With r2SCAN, we obtain for Cs2RbKCd4Sb2As2 in P1 an energy of formation of -0.52 eV/atom.